First-principles data

Within PBEsol on HSE06 geometries, the N_O–Ti_Hf center in polar orthorhombic HfO2 in Pca21 (charge 0, spin 1/2, on the O site with 3 Hf at a mean 2.10 Å, about C1 symmetry, nucleus: Hf with 6 O at 2.03 to 2.24 Å and 1 N at 2.26 Å, 2.26 Å from the atom with the most spin) (remark: hardly checked against measurements for such a metal; this charge is never the stable one; the electron may be partly the host's own; the isotropic part lacks core polarization) is found to have an isotropic hyperfine coupling constant of ¹⁷⁷Hf of -13.0 MHz and a ¹⁷⁷Hf dipolar HFC A_dip (A∥ = A_iso + 2A_dip) of -0.26 MHz.